r²SCAN predicts that an In atom (bonded to 5 O; to 6 O without the defect; 2.09 Å from the defect) at an O vacancy holding one H (charge +1; as H on metal; the missing O was bonded to 2 In and 1 Ga; nearest metals Ga at 1.9 Å, In at 2.1 Å, In at 2.5 Å, Ga at 3.5 Å and In at 3.5 Å) in amorphous InGaZnO4 (cooled at 270 K/ps) (remark: not checked against measurements; a learned potential made the glass; without the cell's charged background, about 0.2 eV higher per unit of positive charge; with the core hole its sign may differ) has an In 1s binding energy shift without final-state effects, relative to the In average in the defect-free film of 0.54 eV and an In 1s BE shift (initial state only, same atom, defective minus pristine) of 0.52 eV.